cleavage of the Zr–O bond by H<sub>2</sub>O<sub>2</sub> (O–O bond retained) in water for the Zr(OH)<sub>3</sub>-OZr(OH)<sub>3</sub> cluster model of ZrO<sub>2</sub>, 3 additional explicit H₂O, etchant at 1 mol L⁻¹, path starting with binding of the new group at the metal center; LC-ωPBE-D3(BJ)/SMD//B3LYP-D4 (remark: this method missed its lab check; includes the metal's uptake of water; the metal may hold too few waters; forms with a further bridge, which can be much lower, were left out); G(reactant complex) − G(separated reactants) at 25 °C: -62.7 kJ mol⁻¹; activation free energy from the separated reactants to the first transition state (Zr–O bond formation) at 25 °C: -49.4 kJ mol⁻¹; Gibbs free energy of the first intermediate (bond intact, new non-water ligand on the metal) relative to the separated reactants at 25 °C: -71.2 kJ mol⁻¹; Gibbs free energy change from the isolated reactants to the second transition state (hydrogen transfer) at 25 °C: -71.4 kJ mol⁻¹; Gibbs energy of the 2nd intermediate with respect to the infinitely separated reactants at 25 °C (bond retained, new group other than water coordinated to the metal): -97.4 kJ mol⁻¹; Gibbs energy of the third transition state relative to the separated reactants (Zr-O forms, Zr-O breaks and H transfer, 25 °C): -43.8 kJ/mol
cleavage of the Sc–N bond by aqueous F⁻ in the Sc(OH)F(H<sub>2</sub>O)-NHSc(OH)<sub>2</sub>(H<sub>2</sub>O) cluster model of ScN, 3 additional explicit H₂O, etchant at 1 mol L⁻¹, path starting with binding of the new group at the metal center; ωB97M-V/C-PCM//B3LYP-D4 (remark: this method missed its lab check; includes the metal's uptake of water; the metal may hold too few waters; forms with a further bridge, which can be much lower, were left out); G(reactant complex) − G(separated reactants) at 25 °C: -88.9 kJ mol⁻¹; activation free energy from the separated reactants to the first transition state (Sc–F bond formation) at 25 °C: -59.3 kJ mol⁻¹; G<sub>rel</sub> of the intermediate after coordination of a new non-water ligand to the metal and before bond cleavage (25 °C, reference: separated reactants): -123.4 kJ mol⁻¹; free-energy change from the separated reactants to the second transition state (Sc–N bond scission accompanied by hydrogen transfer) at 25 °C: -71.4 kJ mol⁻¹; Gibbs free energy change from the separated reactants to the product complex at 25 °C: -182.6 kJ mol⁻¹
the aqueous cleavage of the Si-N bond of Si(OH)3-NH2 (a cluster model of silicon nitride) by water (helped by H2SO4), 3 further explicit waters, etchant at 1 mol/L, its parts already together, associative path; ωB97M-V/SMD//B3LYP-D4 (remark: this method missed its lab check); G(reactant complex) − G(separated reactants) at 25 °C: -24.2 kJ mol⁻¹
reaction of H<sub>3</sub>O⁺(aq) with the SnO<sub>2</sub> model cluster Sn(OH)F<sub>2</sub>-OSn(OH)<sub>3</sub> that hydrolyzes the Sn–O bond, microsolvated by 3 additional H2O, c(etchant) = 1 mol/L, bond hydrolysis; LC-ωPBE-D3(BJ)/SMD//B3LYP-D4 (remark: this method missed its lab check; includes the metal's uptake of water; the metal may hold too few waters; forms with a further bridge, which can be much lower, were left out); G(reactant complex) − G(separated reactants) at 25 °C: -131.4 kJ mol⁻¹; ΔG<sub>TS</sub> relative to the free reactants for Sn–O bond scission at 25 °C: -69.2 kJ mol⁻¹; Gibbs free energy change from the separated reactants to the product complex at 25 °C: -96.7 kJ mol⁻¹